DFT results

wurtzite InSb (space group P6_3mc, #186) / LDA / bulk modulus 47 GPa [observed: InSb (zincblende, F-43m): bulk modulus 47.4 GPa]
LuYNi4Si4 (space group C2/m, #12), under biaxial strain of +1.5% in the (001) plane / PBE / theoretical band gap 0.0 eV
In4P2AsSb (space group P-42m) / MACE-MPA-0+D3(BJ) (machine-learned potential) / bulk modulus 60 GPa
Sm3Co2Si3 (space group Cmcm) / PBE / volume 19 Å³ per atom
MgZnO2 (space group Cm), at 6 GPa / PBE+D3(BJ) / mean electron mass 0.28 electron masses
PdNi (space group Imma, #74) / PBEsol / density 10.82 g/cm³ / mean distance to the nearest neighbour 2.589 Å / lattice constant a 5.240 Å / lattice constant b 7.472 Å / lattice constant c 5.177 Å
C54-TiSi2, +3% axial strain along [001] at fixed cross-section / MS2 / density of states within about 0.2 eV of the Fermi level 0.378 states/eV per atom
W2MoGe2Si4 (space group Cm, #8) / LDA (VWN) / density of states within about 0.2 eV of the Fermi level 0.141 states/eV per atom
Ba3CaF8 (space group Pm-3m, #221) / PBE / energy of formation -3.9 eV per atom
HfTi3Si4 (space group Pmmm) / PBEsol / volume 15 Å³ per atom
B2NSb (space group C2/m, #12) / rVV10 (remark: doubtful) / density of states within about 0.2 eV of the Fermi level 0.086 states/eV per atom
K2NiF4-type Sr2MoO4 / PET-OMAD-S (machine-learned potential) / volume 14 Å³ per atom
LaCoCuSi2 (space group I-4m2, #119) / PBEsol / energy of formation -0.6 eV per atom
Ti6GaBSb (space group P-6) / LDA / energy of formation -0.6 eV per atom
LaYAl2O6 (space group Imm2) / PBE (remark: doubtful) / hole mass (harmonic mean over directions) 1.025 m_e
ZrS2 (space group Fm-3m) / PET-MAD-S 1.6 (machine-learned potential) / energy relative to the P21/c structure 244.7 meV/atom